Relaxed structures from a DFT study of N on O's site near the interface of Al2O3 on Al0.25Ga0.75N(0001)

They can include metastable forms and reference structures, such as a clean host or a free molecule. Learned potentials proposed many of the starting structures, and made any amorphous part.

A periodic cell (Al71Ga56H4N76O78, charge +2, net moment 1 μB), relaxed in r2SCAN:
285
Lattice="11.4785 0 0 -0.4415 11.47 0 -0.3357 -0.4538 23.5157" pbc="T T T"
N 3.465 0.857 0.021
N 5.545 3.161 0.023
N 2.504 3.982 0.138
N 7.807 5.474 0.06
N 0.782 10.063 0.067
N 0.334 1.664 0.204
N 8.699 2.384 0.165
N 10.924 4.776 0.156
N 4.684 6.268 0.2
N 6.892 8.575 0.181
N 3.917 9.302 0.25
N 6.513 0.147 0.315
N 1.709 7.059 0.288
N 10.009 7.823 0.339
N 9.09 10.902 0.34
Al 5.149 1.435 0.732
Ga 2.16 2.156 0.737
Ga 7.323 3.699 0.7
Ga 10.454 2.98 0.775
Ga 4.295 4.447 0.782
Ga 1.201 5.238 0.834
Ga 9.537 5.984 0.832
Ga 6.51 6.75 0.787
Ga 2.542 10.599 0.775
Ga 10.937 11.319 0.814
Al 8.26 0.702 0.89
Al 3.46 7.553 0.858
Ga 0.329 8.33 0.865
Ga 8.637 9.076 0.912
Al 5.637 9.82 0.859
N 5.158 1.386 2.672
N 2.141 2.159 2.708
N 10.502 2.957 2.72
N 7.38 3.717 2.689
N 4.303 4.479 2.733
N 6.505 6.787 2.738
N 3.384 7.545 2.742
N 5.644 9.881 2.745
N 2.54 10.656 2.731
N 8.225 0.673 2.765
N 1.227 5.293 2.777
N 9.592 6.001 2.777
N 0.379 8.292 2.802
N 8.708 9.079 2.824
N 10.938 11.36 2.755
Al 6.489 0.173 3.339
Al 3.432 0.922 3.341
Ga 5.624 3.184 3.33
Ga 0.356 1.687 3.362
Ga 8.72 2.465 3.358
Ga 2.538 3.965 3.355
Ga 10.936 4.736 3.39
Ga 7.813 5.493 3.367
Ga 4.739 6.272 3.366
Al 1.671 7.035 3.389
Ga 10.055 7.797 3.391
Ga 6.936 8.57 3.409
Ga 3.858 9.35 3.354
Ga 0.796 10.102 3.402
Ga 9.151 10.882 3.392
N 6.52 0.175 5.239
N 3.408 0.897 5.259
N 0.32 1.723 5.322
N 8.784 2.477 5.316
N 5.645 3.216 5.289
N 2.548 3.978 5.309
N 10.93 4.705 5.35
N 7.81 5.543 5.319
N 4.795 6.31 5.326
N 1.667 7.032 5.288
N 10.037 7.835 5.343
N 3.841 9.38 5.306
N 0.829 10.12 5.349
N 9.174 10.837 5.343
N 6.99 8.557 5.36
Ga -0.086 -0.084 5.947
Ga 8.287 0.679 5.912
Ga 5.182 1.429 5.899
Ga 2.108 2.196 5.947
Al 10.506 2.958 5.945
Ga 7.419 3.733 5.918
Ga 4.321 4.504 5.906
Ga 9.607 6.022 5.92
Al 6.533 6.805 5.915
Ga 3.43 7.578 5.926
Ga 0.351 8.322 5.942
Al 8.737 9.085 5.926
Ga 5.636 9.865 5.909
Al 2.557 10.631 5.919
Ga 1.225 5.253 5.955
N 6.552 6.813 7.808
N 8.77 9.106 7.826
N 2.59 10.618 7.821
N -0.038 -0.04 7.907
N 8.303 0.712 7.871
N 5.187 1.456 7.853
N 2.09 2.25 7.938
N 10.514 2.914 7.863
N 7.459 3.71 7.876
N 4.284 4.502 7.861
N 1.264 5.232 7.941
N 9.634 6.014 7.867
N 3.445 7.626 7.89
N 0.369 8.317 7.902
N 5.602 9.879 7.86
Ga 5.657 3.244 8.437
Ga 4.78 6.307 8.419
Ga 6.98 8.628 8.43
Ga 6.527 0.195 8.483
Ga 3.428 0.932 8.492
Al 0.36 1.702 8.507
Al 8.762 2.45 8.45
Al 2.583 3.997 8.505
Ga 10.925 4.728 8.503
Ga 7.861 5.531 8.469
Ga 1.695 7.046 8.519
Ga 10.069 7.796 8.489
Al 3.876 9.388 8.463
Ga 0.831 10.111 8.507
Ga 9.213 10.9 8.475
N 8.797 2.462 10.341
N 4.805 6.293 10.349
N 6.499 0.21 10.444
N 5.656 3.286 10.386
N 7.845 5.553 10.433
N 10.081 7.765 10.447
N 6.972 8.718 10.374
N 3.886 9.432 10.366
N 9.251 10.914 10.428
N 3.424 0.912 10.475
N 0.361 1.709 10.454
N 2.658 4.039 10.466
N 10.889 4.702 10.49
N 1.715 7.026 10.531
N 0.886 10.083 10.476
Ga 7.461 3.729 10.923
Ga 5.19 1.52 11.001
Ga 2.142 2.24 11.006
Al 10.487 2.916 10.986
Al 4.439 4.574 10.984
Ga 1.202 5.223 10.992
Ga 6.543 6.891 10.951
Ga 3.532 7.621 10.952
Ga 8.787 9.138 10.953
Al 5.627 9.928 10.981
Ga -0.019 -0.128 11.116
Ga 8.304 0.686 11.07
Ga 0.361 8.305 11.066
Al 2.592 10.622 11.095
Ga 9.566 6.02 11.181
H 8.282 0.663 12.609
O 6.661 7.385 12.727
O 5.387 9.953 12.733
O 4.904 2.036 12.845
O 10.507 2.851 12.801
O 7.509 3.465 12.801
O 4.868 4.75 12.754
O 3.957 7.527 12.758
O 9.164 9.039 12.795
O 0.788 5.092 12.919
O 2.648 10.826 12.894
O 2.023 2.47 12.972
O 0.294 8.046 12.972
O -0.183 10.908 12.952
O 9.047 6.149 13.068
Al 8.22 7.761 13.515
Al 0.593 3.399 13.573
Al 5.851 3.407 13.636
Al 4.173 6.068 13.72
Al 5.381 8.363 13.693
Al 8.947 2.941 13.783
Al 1.015 6.643 13.763
Al 10.69 9.404 13.815
Al 4.223 10.78 13.839
Al 3.491 2.161 13.945
Al 1.679 -0.235 14.166
O 2.586 6.083 14.509
O 8.818 1.376 14.643
O 5.64 0.441 14.821
O 6.992 8.607 14.752
O 4.319 3.467 14.89
O 9.709 4.15 14.909
Al 9.064 5.792 14.879
O 5.182 6.806 14.908
O 4.266 9.339 14.875
O 3.199 0.704 14.959
O 0.755 9.732 15.049
O 0.525 0.865 15.062
O 6.943 2.995 15.109
O 9.395 7.557 15.059
O 9.53 10.215 15.073
Al 10.252 0.465 15.246
O 0.739 3.409 15.319
Al 7.159 1.102 15.436
N 0.391 7.047 15.538
O 7.442 5.711 15.706
Al 8.057 9.565 15.832
Al 6.508 7.285 16.042
Al 11.039 4.475 16.222
Al 2.513 6.284 16.262
Al 4.575 0.754 16.363
O 0.734 5.945 16.381
O 7.342 11.049 16.402
Al 7.243 4.087 16.469
Al 0.592 1.909 16.584
Al 4.276 3.791 16.643
Al 0.869 8.915 16.607
Al 3.992 9.034 16.564
O 2.513 8.002 16.664
O 10.355 1.252 16.796
O 9.793 5.726 16.798
O 6.216 1.393 17.022
Al 9.535 7.485 16.994
O 7.898 8.204 17.015
O 3.796 2.201 17.172
O 5.257 7.919 17.222
O 3.17 5.043 17.259
O 10.689 8.788 17.303
O 3.977 10.668 17.298
O 5.788 4.346 17.401
O -0.188 3.369 17.558
O 8.552 3.698 17.6
Al 7.172 0.285 17.935
O 1.523 1.302 18.004
Al 9.622 2.332 17.974
O 1.478 9.712 18.241
Al 9.052 5.235 18.614
O 8.484 1.109 18.665
Al 3.224 2.183 18.861
O 9.631 7.049 18.865
Al 1.535 -0.158 19.047
Al 5.01 7.567 18.951
Al 10.283 9.285 18.975
O 5.906 10.694 19.078
O 2.063 3.571 19.209
O 1.564 6.536 19.21
O 3.684 8.726 19.216
O 8.669 10.026 19.21
Al 4.093 10.548 19.238
O -0.64 10.96 19.18
Al 5.785 4.527 19.254
Al 2.831 5.212 19.265
O 4.539 5.91 19.295
Al 0.252 3.359 19.379
O 3.369 0.459 19.465
O 10.54 2.06 19.505
O 10.63 4.832 19.453
Al 1.879 8.352 19.465
Al 9.83 0.391 19.608
O 4.717 3.122 19.594
O 7.496 5.061 19.568
Al -0.268 6.565 19.727
Al 7.099 9.568 19.714
O 6.455 7.984 19.788
O 0.053 8.402 19.934
O 1.128 11.043 20.996
O 6.691 1.991 21.221
O 0.505 3.53 21.237
O 2.964 5.042 21.175
O 3.961 10.486 21.193
O 9.264 0.509 21.312
O 5.742 4.672 21.346
O 2.008 8.511 21.302
O 3.322 2.155 21.431
Al 5.173 2.784 21.466
O 8.914 3.751 21.48
Al 7.564 5.022 21.547
O 10.757 6.256 21.466
O 7.214 9.644 21.483
Al 3.134 0.323 21.567
O 7.977 6.818 21.594
O 4.781 7.533 21.574
O 9.991 9.173 21.627
Al 0.448 9.471 21.646
Al 8.304 2.021 21.794
Al 2.194 3.533 21.784
Al 10.559 4.44 21.791
Al 6.584 7.971 21.759
Al 4.406 5.799 21.859
Al 3.617 8.881 21.904
Al 9.578 7.443 22.037
Al 8.715 10.37 22.043
H -0.011 1.19 22.698
H 6.207 -0.327 22.805
H 1.343 6.623 22.783

A periodic cell (Al71Ga56H4N76O78, charge +1), relaxed in r2SCAN:
285
Lattice="11.4785 0 0 -0.4415 11.47 0 -0.3357 -0.4538 23.5157" pbc="T T T"
N 3.475 0.874 0.022
N 5.547 3.177 0.025
N 2.503 3.997 0.122
N 10.924 4.791 0.133
N 7.807 5.491 0.052
N 0.782 10.074 0.058
N 0.338 1.676 0.198
N 8.698 2.405 0.17
N 4.684 6.279 0.198
N 6.893 8.585 0.188
N 3.921 9.317 0.247
N 6.517 0.161 0.318
N 1.712 7.072 0.282
N 10.01 7.836 0.335
N 9.092 10.918 0.331
Al 5.155 1.451 0.73
Ga 2.165 2.171 0.725
Ga 7.322 3.719 0.696
Ga 10.459 2.997 0.763
Ga 4.294 4.458 0.774
Ga 1.2 5.25 0.818
Ga 9.539 5.995 0.819
Ga 6.511 6.76 0.784
Ga 2.545 10.612 0.764
Ga 10.939 11.329 0.803
Al 8.265 0.717 0.886
Al 3.463 7.566 0.851
Ga 0.331 8.342 0.856
Ga 8.64 9.091 0.906
Al 5.64 9.832 0.858
N 5.165 1.392 2.672
N 2.148 2.165 2.7
N 10.511 2.963 2.712
N 7.386 3.725 2.689
N 4.307 4.486 2.729
N 6.511 6.792 2.737
N 3.39 7.551 2.736
N 5.65 9.887 2.745
N 2.545 10.662 2.724
N 10.945 11.365 2.747
N 8.234 0.679 2.762
N 1.232 5.298 2.766
N 9.6 6.006 2.768
N 0.386 8.297 2.795
N 8.716 9.085 2.82
Al 6.497 0.179 3.337
Al 3.438 0.927 3.336
Ga 5.63 3.191 3.326
Ga 2.542 3.97 3.35
Ga 0.363 1.691 3.355
Ga 8.728 2.472 3.352
Ga 10.944 4.741 3.385
Ga 7.822 5.499 3.363
Ga 4.744 6.277 3.362
Al 1.677 7.038 3.382
Ga 10.062 7.8 3.385
Ga 6.944 8.574 3.405
Ga 3.862 9.356 3.35
Ga 0.803 10.106 3.396
Ga 9.16 10.886 3.389
N 6.531 0.174 5.235
N 3.417 0.894 5.255
N 0.33 1.719 5.317
N 8.796 2.475 5.311
N 5.655 3.215 5.285
N 2.556 3.976 5.304
N 10.941 4.702 5.346
N 7.823 5.541 5.315
N 4.805 6.309 5.322
N 1.678 7.028 5.281
N 10.05 7.831 5.338
N 3.85 9.377 5.302
N 0.839 10.116 5.343
N 9.187 10.833 5.341
N 7.002 8.555 5.357
Ga 8.3 0.676 5.909
Ga 5.191 1.426 5.895
Ga 2.118 2.193 5.947
Al 10.519 2.954 5.945
Ga 7.43 3.731 5.915
Ga 4.33 4.502 5.904
Ga 9.62 6.019 5.922
Al 6.545 6.801 5.912
Ga 3.439 7.574 5.927
Ga 0.364 8.317 5.943
Al 8.752 9.08 5.926
Ga 5.646 9.862 5.905
Al 2.566 10.627 5.919
Ga -0.072 -0.089 5.95
Ga 1.236 5.25 5.959
N 5.199 1.446 7.846
N 6.567 6.803 7.801
N 8.792 9.093 7.825
N 2.6 10.605 7.82
N -0.018 -0.056 7.909
N 8.32 0.702 7.865
N 2.102 2.24 7.937
N 10.53 2.901 7.86
N 7.474 3.7 7.87
N 4.296 4.492 7.856
N 1.279 5.223 7.942
N 9.651 6.004 7.867
N 3.457 7.616 7.889
N 0.387 8.302 7.9
N 5.616 9.87 7.852
Al 8.778 2.439 8.45
Ga 5.67 3.234 8.433
Ga 4.796 6.298 8.419
Ga 6.997 8.618 8.426
Ga 6.543 0.187 8.477
Ga 3.44 0.918 8.491
Al 0.374 1.685 8.514
Al 2.598 3.987 8.512
Ga 10.941 4.716 8.514
Ga 7.876 5.521 8.471
Ga 1.708 7.035 8.539
Ga 10.094 7.781 8.504
Al 3.891 9.379 8.463
Ga 0.845 10.088 8.527
Ga 9.231 10.888 8.479
N 8.813 2.445 10.335
N 4.826 6.279 10.342
N 6.518 0.201 10.431
N 5.672 3.271 10.376
N 7.862 5.538 10.428
N 6.992 8.708 10.361
N 3.908 9.423 10.359
N 9.272 10.897 10.426
N 3.439 0.891 10.468
N 0.376 1.681 10.458
N 2.68 4.017 10.466
N 10.908 4.678 10.493
N 1.738 7.003 10.546
N 10.114 7.74 10.457
N 0.905 10.04 10.497
Ga 7.477 3.714 10.923
Ga 5.204 1.506 10.995
Ga 2.157 2.217 11.008
Al 10.5 2.891 10.995
Al 4.462 4.561 10.986
Ga 1.223 5.197 11.021
Ga 6.564 6.882 10.956
Ga 3.557 7.612 10.958
Ga 8.811 9.117 10.953
Al 5.651 9.919 10.974
Ga 0.001 -0.166 11.142
Ga 8.323 0.669 11.071
Ga 0.385 8.257 11.148
Al 2.61 10.602 11.104
Ga 9.582 5.998 11.198
H 8.3 0.637 12.607
O 4.921 4.755 12.742
O 6.717 7.401 12.715
O 4.052 7.556 12.731
O 5.434 9.976 12.721
O 4.903 2.03 12.828
O 10.504 2.8 12.804
O 7.514 3.433 12.79
O 9.21 9.014 12.77
O 0.81 4.999 12.912
O 2.673 10.813 12.897
O 2.026 2.412 12.961
O -0.143 10.829 12.959
O 9.06 6.115 13.058
O 0.312 7.917 13.074
Al 8.269 7.755 13.52
Al 0.594 3.326 13.581
Al 5.856 3.394 13.633
Al 4.251 6.101 13.699
Al 5.451 8.385 13.697
Al 8.943 2.934 13.797
Al 4.254 10.778 13.824
Al 3.494 2.136 13.94
Al 0.987 6.478 13.887
Al 10.701 9.327 13.872
Al 1.678 -0.274 14.187
O 2.672 6.068 14.437
O 8.812 1.366 14.647
O 7.05 8.629 14.747
O 5.639 0.457 14.811
O 4.314 3.454 14.867
O 9.711 4.134 14.902
Al 9.094 5.794 14.895
O 5.244 6.846 14.89
O 4.316 9.353 14.857
O 3.192 0.694 14.968
O 9.475 7.564 14.99
O 9.518 10.23 15.021
O 0.521 0.86 15.055
O 6.941 2.985 15.1
O 0.748 9.699 15.085
Al 10.25 0.459 15.254
O 0.773 3.397 15.321
Al 7.162 1.092 15.44
O 7.442 5.702 15.648
N 0.554 6.158 15.748
Al 8.118 9.551 15.874
Al 6.571 7.3 16.037
Al -0.412 4.549 16.167
Al 2.384 6.326 16.177
Al 4.567 0.764 16.357
Al 7.226 4.102 16.444
O 7.359 11.037 16.421
O 0.082 7.295 16.536
Al 4 9.026 16.529
Al 0.584 1.94 16.575
Al 4.217 3.84 16.604
O 2.52 8.038 16.622
Al 0.813 8.985 16.712
O 10.354 1.279 16.793
O 9.71 5.7 16.825
Al 9.748 7.538 16.941
O 6.207 1.384 17.018
O 7.987 8.139 16.983
O 3.783 2.233 17.155
O 3.088 5.094 17.209
O 5.304 7.961 17.21
O 10.52 9.156 17.317
O 3.961 10.669 17.282
O 5.749 4.376 17.357
O -0.197 3.428 17.531
O 8.492 3.694 17.608
Al 7.175 0.293 17.936
O 1.5 1.324 18.015
Al 9.603 2.369 17.954
O 1.482 9.751 18.286
Al 9.045 5.295 18.552
O 8.472 1.142 18.665
Al 3.216 2.205 18.841
O 9.699 7.139 18.849
Al 5.021 7.59 18.918
Al 10.213 9.324 19.031
Al 1.504 -0.124 19.083
O 5.874 10.734 19.084
O 2.064 3.599 19.197
Al 5.78 4.552 19.206
Al 2.823 5.246 19.217
O 1.555 6.559 19.202
O 3.687 8.733 19.218
Al 4.065 10.563 19.203
Al 0.239 3.404 19.346
O 4.535 5.931 19.258
O 8.619 10.099 19.294
O -0.658 10.996 19.307
O 3.364 0.489 19.464
O 10.521 2.112 19.49
O 10.606 4.872 19.458
O 7.485 5.117 19.539
Al 1.885 8.369 19.471
Al 9.81 0.446 19.627
O 4.722 3.144 19.578
Al -0.263 6.607 19.718
O 6.44 8.023 19.803
Al 7.049 9.622 19.753
O 0.065 8.452 19.948
O 1.593 -0.403 21.026
O 6.684 2.01 21.226
O 0.505 3.558 21.216
O 2.965 5.067 21.156
O 3.962 10.503 21.187
O 9.253 0.556 21.335
O 5.739 4.694 21.338
O 2.016 8.518 21.309
O 3.332 2.181 21.431
Al 5.17 2.813 21.444
O 8.901 3.78 21.473
Al 7.557 5.05 21.515
O 10.765 6.288 21.465
O 7.174 9.679 21.521
Al 3.154 0.345 21.563
O 7.975 6.843 21.59
O 4.78 7.544 21.586
O 9.972 9.19 21.621
Al 0.451 9.488 21.627
Al 8.294 2.055 21.8
Al 2.194 3.559 21.759
Al 10.553 4.468 21.753
Al 6.576 7.988 21.763
Al 4.403 5.813 21.852
Al 3.623 8.899 21.897
Al 9.577 7.463 22.031
Al 8.702 10.397 22.027
H -0.008 1.201 22.692
H 6.212 -0.317 22.808
H 1.347 6.64 22.776

A periodic cell (Al71Ga56H4N76O78, charge +1), relaxed in r2SCAN:
285
Lattice="11.4785 0 0 -0.4415 11.47 0 -0.3357 -0.4538 23.5157" pbc="T T T"
N 3.478 0.881 0.018
N 5.554 3.178 0.028
N 2.51 4.002 0.123
N 10.928 4.792 0.131
N 7.811 5.489 0.06
N 0.788 10.078 0.062
N 0.342 1.679 0.198
N 8.704 2.401 0.162
N 4.686 6.284 0.204
N 6.899 8.588 0.184
N 6.522 0.163 0.317
N 1.716 7.077 0.286
N 10.013 7.84 0.339
N 3.931 9.322 0.253
N 9.096 10.919 0.332
Al 5.16 1.454 0.73
Ga 2.167 2.176 0.725
Ga 7.328 3.715 0.697
Ga 10.461 2.999 0.761
Ga 4.301 4.46 0.776
Ga 1.203 5.253 0.818
Ga 9.545 5.996 0.819
Ga 6.515 6.763 0.785
Ga 2.552 10.618 0.765
Ga 10.942 11.333 0.804
Al 8.269 0.718 0.886
Al 3.466 7.571 0.855
Ga 0.334 8.344 0.859
Ga 8.644 9.093 0.909
Al 5.648 9.835 0.861
N 5.166 1.393 2.671
N 2.148 2.167 2.7
N 10.51 2.966 2.711
N 7.388 3.725 2.689
N 4.308 4.488 2.731
N 6.513 6.795 2.737
N 3.39 7.555 2.739
N 5.653 9.89 2.747
N 2.546 10.665 2.724
N 10.944 11.367 2.747
N 8.234 0.682 2.762
N 1.232 5.301 2.766
N 9.601 6.009 2.768
N 0.386 8.301 2.797
N 8.715 9.088 2.821
Al 6.498 0.181 3.34
Al 3.439 0.93 3.336
Ga 5.632 3.192 3.326
Ga 2.542 3.973 3.349
Ga 0.363 1.694 3.354
Ga 8.729 2.474 3.355
Ga 10.943 4.743 3.384
Ga 7.822 5.5 3.363
Ga 4.745 6.281 3.361
Al 1.677 7.042 3.382
Ga 10.062 7.804 3.385
Ga 6.944 8.577 3.409
Ga 3.864 9.36 3.351
Ga 0.803 10.111 3.397
Ga 9.159 10.89 3.391
N 6.528 0.176 5.239
N 3.415 0.896 5.254
N 0.325 1.721 5.315
N 8.792 2.477 5.313
N 5.654 3.216 5.284
N 2.553 3.976 5.303
N 10.936 4.704 5.345
N 7.818 5.544 5.315
N 4.803 6.312 5.319
N 1.674 7.032 5.281
N 10.045 7.836 5.337
N 3.848 9.381 5.302
N 0.835 10.122 5.344
N 9.182 10.837 5.342
N 6.998 8.558 5.359
Ga 8.296 0.678 5.915
Ga 5.188 1.429 5.897
Ga 2.112 2.192 5.944
Al 10.514 2.956 5.945
Ga 7.427 3.734 5.918
Ga 4.329 4.505 5.897
Ga 9.615 6.024 5.919
Al 6.541 6.804 5.914
Ga 3.437 7.577 5.923
Ga 0.359 8.322 5.941
Al 8.746 9.085 5.928
Ga 5.643 9.865 5.91
Al 2.563 10.629 5.919
Ga -0.078 -0.085 5.953
Ga 1.232 5.252 5.954
N 5.193 1.449 7.849
N 4.293 4.495 7.845
N 6.561 6.806 7.805
N 8.779 9.1 7.826
N 2.595 10.606 7.82
N -0.03 -0.051 7.912
N 8.311 0.704 7.872
N 2.091 2.232 7.932
N 10.521 2.902 7.859
N 7.468 3.706 7.875
N 1.272 5.222 7.936
N 9.642 6.013 7.862
N 3.453 7.618 7.882
N 0.377 8.31 7.896
N 5.609 9.872 7.858
Ga 5.662 3.239 8.435
Ga 4.787 6.299 8.417
Ga 6.988 8.62 8.435
Ga 6.534 0.188 8.485
Ga 3.434 0.917 8.492
Al 0.36 1.689 8.522
Al 8.77 2.442 8.454
Al 2.596 3.978 8.489
Ga 10.927 4.719 8.5
Ga 7.872 5.528 8.476
Ga 1.703 7.041 8.521
Ga 10.082 7.792 8.5
Al 3.883 9.378 8.466
Ga 0.837 10.097 8.525
Ga 9.221 10.89 8.489
N 8.8 2.451 10.341
N 4.812 6.28 10.341
N 6.504 0.199 10.442
N 5.658 3.278 10.378
N 2.682 3.996 10.426
N 7.861 5.548 10.438
N 10.097 7.761 10.449
N 6.977 8.705 10.373
N 3.895 9.417 10.365
N 9.256 10.897 10.438
N 3.432 0.885 10.469
N 0.354 1.687 10.474
N 10.891 4.689 10.474
N 1.727 7.006 10.52
N 0.895 10.054 10.491
Ga 7.462 3.722 10.917
Ga 1.231 5.18 10.934
Ga 5.193 1.511 11
Ga 2.147 2.209 11.002
Al 10.481 2.911 11.008
Al 4.437 4.563 10.984
Ga 6.549 6.878 10.959
Ga 3.54 7.604 10.963
Ga 8.791 9.12 10.977
Al 5.636 9.915 10.984
Ga 8.31 0.675 11.076
Ga 0.376 8.272 11.121
Al 2.6 10.6 11.107
Ga -0.016 -0.171 11.16
Ga 9.586 6.022 11.193
H 8.284 0.65 12.611
O 6.681 7.359 12.729
O 5.405 9.941 12.732
O 4.883 2.032 12.831
O 10.466 2.868 12.829
O 7.466 3.458 12.778
O 4.829 4.762 12.751
O 0.944 4.926 12.797
O 3.986 7.523 12.755
O 9.14 9.011 12.803
O 2.656 10.796 12.906
O 2.012 2.356 12.958
O 0.291 7.925 13.009
O -0.18 10.793 12.976
O 9.142 6.172 13.081
Al 8.218 7.725 13.55
Al 0.609 3.316 13.556
Al 5.811 3.417 13.626
Al 0.935 6.431 13.735
Al 5.404 8.34 13.699
Al 8.869 2.956 13.813
Al 4.136 6.077 13.752
Al 4.237 10.762 13.839
Al 3.476 2.112 13.946
Al 10.643 9.276 13.911
Al 1.213 11.148 14.186
O 2.542 6.155 14.525
O 8.778 1.367 14.639
O 5.619 0.46 14.81
O 6.995 8.599 14.758
O 4.263 3.471 14.855
Al 9.406 5.908 14.894
O 5.202 6.784 14.91
O 4.296 9.333 14.873
O 3.182 0.675 14.984
O 9.524 4.09 15.013
O 0.518 0.775 15.096
O 6.905 3.013 15.088
O 9.462 7.732 15.068
O 0.746 9.635 15.085
O 9.511 10.249 15.075
Al 10.227 0.477 15.246
N -0.077 5.925 15.152
O 0.71 3.287 15.307
Al 7.135 1.11 15.44
O 7.576 5.814 15.638
Al 8.077 9.55 15.836
Al 6.55 7.277 16.035
Al 10.97 4.412 16.131
O 0.546 6.817 16.228
Al 2.309 6.426 16.253
Al 4.56 0.787 16.363
Al 7.323 4.19 16.363
O 7.32 11.035 16.399
Al 0.587 1.892 16.579
Al 4.224 3.887 16.589
Al 4.042 9.065 16.564
O 2.555 8.106 16.729
Al 0.901 8.971 16.707
O 10.335 1.299 16.785
O 6.199 1.393 17.022
O 9.763 5.749 16.974
Al 9.591 7.528 17.041
O 7.932 8.216 17.043
O 3.788 2.273 17.148
O 3.042 5.127 17.19
O 5.304 7.955 17.217
O 5.793 4.432 17.293
O 10.705 8.874 17.35
O 3.983 10.698 17.303
O -0.184 3.422 17.551
O 8.499 3.708 17.625
Al 7.165 0.285 17.923
O 1.515 1.322 18.023
Al 9.586 2.361 17.969
O 1.512 9.769 18.305
Al 9.048 5.264 18.617
O 8.473 1.117 18.659
Al 3.233 2.22 18.837
Al 5.028 7.586 18.927
O 9.67 7.184 18.963
Al 10.255 9.263 19.045
Al 1.52 -0.121 19.091
O 5.9 10.712 19.085
O 2.072 3.604 19.202
Al 5.796 4.553 19.153
Al 2.822 5.253 19.219
O 4.538 5.923 19.239
O 1.559 6.577 19.198
O 3.714 8.745 19.244
O 8.657 10.062 19.242
Al 4.09 10.577 19.229
O -0.646 10.963 19.234
Al 0.246 3.388 19.354
O 3.384 0.506 19.476
O 10.526 2.09 19.489
O 10.613 4.868 19.512
Al 1.913 8.387 19.491
Al 9.821 0.409 19.602
O 4.742 3.157 19.556
O 7.48 5.107 19.563
Al 7.088 9.586 19.718
Al -0.25 6.612 19.756
O 6.46 7.995 19.798
O 0.105 8.454 19.988
O 1.59 -0.389 21.02
O 6.692 2.013 21.221
O 0.513 3.538 21.223
O 2.963 5.082 21.155
O 3.977 10.52 21.198
O 9.262 0.538 21.314
O 2.044 8.535 21.326
O 3.351 2.199 21.428
Al 5.185 2.828 21.439
O 5.733 4.694 21.361
O 8.905 3.775 21.474
Al 7.551 5.04 21.535
O 10.791 6.293 21.496
O 7.2 9.663 21.492
Al 3.162 0.361 21.561
O 7.984 6.83 21.602
O 4.793 7.544 21.584
O 9.982 9.192 21.619
Al 0.468 9.491 21.639
Al 10.562 4.466 21.747
Al 8.305 2.044 21.789
Al 2.203 3.566 21.761
Al 6.591 7.982 21.757
Al 4.405 5.816 21.861
Al 3.649 8.91 21.905
Al 9.584 7.463 22.034
Al 8.709 10.392 22.03
H -0.003 1.205 22.692
H 6.214 -0.314 22.806
H 1.35 6.645 22.781
